| crystal | space group | method | result |
|---|---|---|---|
| BiBrTe | #156 | r2SCAN+rVV10 | mean Bi Bader volume 26.0 Å³; mean Te Bader volume 41.8 Å³; mean Br Bader volume 37.4 Å³ |
| C$_{20}$H$_{22}$AuF$_{6}$N$_{2}$O$_{6}$Sb | #2 | r2SCAN+rVV10 | mean F Bader volume 16.3 Å³ |
| In$_{3}$LaY$_{12}$ | #123 | r2SCAN meta-GGA | mean La Bader volume 37.7 Å³; mean Y Bader volume 25.8 Å³; mean In Bader volume 45.4 Å³ |
| GeS$_{4}$Sr$_{2}$ | #62 | r2SCAN+rVV10 | mean Sr Bader volume 19.7 Å³; mean Ge Bader volume 13.1 Å³; mean S Bader volume 36.2 Å³ |
| MgMnCr4Se8 | F-43m | r2SCAN meta-GGA | mean Mg Bader volume 6.8 Å³; mean Mn Bader volume 15.6 Å³; mean Cr Bader volume 10.9 Å³; mean Se Bader volume 29.9 Å³ |
| FeNb$_{2}$O$_{6}$ | #136 | r2SCAN+U | mean Fe Bader volume 9.5 Å³; mean Nb Bader volume 8.9 Å³; mean O Bader volume 12.9 Å³ |
| Ag$_{3}$Br$_{8}$Na$_{4}$ | #12 | r2SCAN+rVV10 | mean Na Bader volume 9.0 Å³; mean Ag Bader volume 19.5 Å³; mean Br Bader volume 35.1 Å³ |
| Mg$_{3}$S$_{8}$Sc$_{4}$ | #12 | r2SCAN meta-GGA | mean Mg Bader volume 5.6 Å³; mean Sc Bader volume 10.4 Å³; mean S Bader volume 27.9 Å³ |
| NbSnZr | #139 | r2SCAN meta-GGA | mean Zr Bader volume 17.0 Å³; mean Nb Bader volume 18.6 Å³; mean Sn Bader volume 28.2 Å³ |
| CaMn6Ge6 | P6/mmm | r2SCAN meta-GGA | mean Ca Bader volume 11.9 Å³; mean Mn Bader volume 12.0 Å³; mean Ge Bader volume 17.8 Å³ |
| lithium cerium copper fluoride (Li4CeCu3F12) | Im-3, #204 | r2SCAN+U | mean Li Bader volume 2.7 Å³; mean Ce Bader volume 15.7 Å³; mean Cu Bader volume 11.0 Å³; mean F Bader volume 12.0 Å³ |
| C$_{19}$H$_{16}$N$_{2}$O | #2 | r2SCAN+rVV10 | mean C Bader volume 10.2 Å³; mean H Bader volume 6.4 Å³; mean O Bader volume 17.8 Å³; mean N Bader volume 16.7 Å³ |
| Al$_{7}$Sr$_{2}$ | #164 | r2SCAN meta-GGA | mean Sr Bader volume 19.2 Å³; mean Al Bader volume 22.7 Å³ |
| Mg$_{4}$Pd$_{4}$Sc$_{3}$ | #71 | r2SCAN meta-GGA | mean Sc Bader volume 12.3 Å³; mean Mg Bader volume 7.8 Å³; mean Pd Bader volume 35.4 Å³ |
| AgCa$_{4}$Ir | #15 | r2SCAN meta-GGA | mean Ca Bader volume 18.8 Å³; mean Ir Bader volume 42.4 Å³; mean Ag Bader volume 56.1 Å³ |
| FeCr4F12 | Immm | r2SCAN+U | mean Fe Bader volume 9.7 Å³; mean Cr Bader volume 8.8 Å³; mean F Bader volume 13.9 Å³ |
| KZn4SbO7 | P63mc | r2SCAN meta-GGA | mean K Bader volume 18.4 Å³; mean Zn Bader volume 10.2 Å³; mean Sb Bader volume 9.1 Å³; mean O Bader volume 13.4 Å³ |
| La$_{4}$PSe$_{3}$ | #139 | r2SCAN+rVV10 | mean La Bader volume 23.1 Å³; mean P Bader volume 33.2 Å³; mean Se Bader volume 32.6 Å³ |
| InRhSc$_{4}$Zn$_{2}$ | #166 | r2SCAN meta-GGA | mean Sc Bader volume 11.9 Å³; mean Rh Bader volume 29.4 Å³; mean Zn Bader volume 22.5 Å³; mean In Bader volume 29.6 Å³ |
| Cu$_{3}$O$_{14}$P$_{4}$ | #2 | r2SCAN meta-GGA | mean Cu Bader volume 9.3 Å³; mean P Bader volume 2.8 Å³; mean O Bader volume 14.4 Å³ |
| C$_{6}$FeK$_{3}$N$_{6}$ | #14 | r2SCAN meta-GGA | mean K Bader volume 21.3 Å³; mean Fe Bader volume 7.8 Å³; mean C Bader volume 11.4 Å³; mean N Bader volume 24.1 Å³ |
| Pd$_{4}$Si$_{3}$Sr$_{4}$ | #15 | r2SCAN meta-GGA | mean Sr Bader volume 19.2 Å³; mean Pd Bader volume 25.5 Å³; mean Si Bader volume 23.0 Å³ |
| Ga$_{6}$In$_{5}$ | #12 | r2SCAN meta-GGA | mean In Bader volume 24.1 Å³; mean Ga Bader volume 20.5 Å³ |
| Au$_{3}$Ge$_{4}$ | #12 | r2SCAN meta-GGA | mean Au Bader volume 22.9 Å³; mean Ge Bader volume 17.9 Å³ |
| Mg$_{2}$O$_{8}$Sn$_{3}$ | #186 | r2SCAN meta-GGA | mean Mg Bader volume 5.1 Å³; mean Sn Bader volume 10.1 Å³; mean O Bader volume 14.6 Å³ |
| ScTiRh2 | P4/mmm | r2SCAN meta-GGA | mean Sc Bader volume 10.3 Å³; mean Ti Bader volume 9.4 Å³; mean Rh Bader volume 21.6 Å³ |
| Fr2VI6 | R-3m | r2SCAN+U+rVV10 | mean Fr Bader volume 41.9 Å³; mean V Bader volume 11.5 Å³; mean I Bader volume 46.4 Å³ |
| SrPd4Au2 | I4/mmm | r2SCAN meta-GGA | mean Sr Bader volume 16.8 Å³; mean Pd Bader volume 18.3 Å³; mean Au Bader volume 19.1 Å³ |
| Ba$_{3}$GdInS$_{6}$ | #167 | r2SCAN+rVV10 | mean Ba Bader volume 26.3 Å³; mean Gd Bader volume 17.6 Å³; mean In Bader volume 14.5 Å³; mean S Bader volume 30.3 Å³ |
| YTaRh2Sb2 | Pmn21 | r2SCAN meta-GGA | mean Y Bader volume 15.2 Å³; mean Ta Bader volume 15.9 Å³; mean Rh Bader volume 21.6 Å³; mean Sb Bader volume 26.3 Å³ |
| C$_{14}$H$_{17}$NO$_{5}$ | #4 | r2SCAN+rVV10 | mean C Bader volume 9.0 Å³; mean H Bader volume 6.2 Å³; mean O Bader volume 16.5 Å³; mean N Bader volume 6.7 Å³ |
| FeO$_{5}$PaTl | #2 | r2SCAN+U | mean Tl Bader volume 23.6 Å³; mean Fe Bader volume 9.9 Å³; mean Pa Bader volume 15.8 Å³; mean O Bader volume 15.7 Å³ |